First-principles data

- monoclinic HfO₂ (P2₁/c), indium substituting for hafnium next to niobium substituting for hafnium (InHf–NbHf), net spin moment: 0 μB for charge 0, 1 μB for charge -1: DD-r2SCAN transition level above valence band (0/-1) 4.37 eV, transition level below conduction band (0/-1) 2.21 eV
- C (Fd3̄m), substitutional oxygen (OC), net spin moment: 0 μB for charge 0, 1 μB for charge -1: HSE06 (remark: the spin is unsure; may be a broken-symmetry spin state) transition level above valence band (0/-1) 4.12 eV, transition level below conduction band (0/-1) 1.18 eV; vs expt.: C60 (Fm-3m): defect level below the conduction band 0.3 eV (film, for O, acceptor-like recombination centre)
- anatase (TiO₂), nitrogen substituting for oxygen (NO), net spin moment: 0 μB for charge +1, 1 μB for charge 0, metastable defect configuration for charge +1: HSE06 (remark: one charge is never the lowest (negative U); a lower electronic state was found; the host itself traps this carrier about as well) transition level above valence band (+1/0) 0.62 eV, transition level below conduction band (+1/0) 3.06 eV
- hexagonal La₂O₃ (P3̄m1), iridium substituting for lanthanum (IrLa): r2SCAN with HSE06 band edges (remark: spin-orbit coupling matters here, and is left out; less sure for a partly filled d or f shell; r2SCAN misplaces the host's 4f levels; the host's gap may be too narrow) transition level above valence band (0/-1) 2.70 eV, transition level below conduction band (0/-1) 2.59 eV, transition level above valence band (-1/-2) 3.06 eV, transition level below conduction band (-1/-2) 2.22 eV
- α-Al2O3 (R-3c), Ag on Al's site, net spin 1 μB at charge -1 and 0 μB at charge -2: DD-r2SCAN transition level above valence band (-1/-2) 4.67 eV, transition level below conduction band (-1/-2) 5.48 eV
- zinc-blende GaP (F4̄3m), iridium substituting for gallium (IrGa), net spin moment: 0 μB for charge +2, 1 μB for charge +1: DD-r2SCAN transition level above valence band (+2/+1) 0.25 eV, transition level below conduction band (+2/+1) 2.11 eV
- Pd on Mo's site in free-standing monolayer 2H-MoS2: r2SCAN+rVV10 (remark: such values missed their lab check) transition level above valence band (+1/0) 0.30 eV
- periclase (MgO), technetium substituting for magnesium (TcMg), net spin moment: 1 μB for charge 0, 0 μB for charge -1: HISS (remark: this method missed its lab check) transition level above valence band (0/-1) 5.97 eV, transition level below conduction band (0/-1) 1.84 eV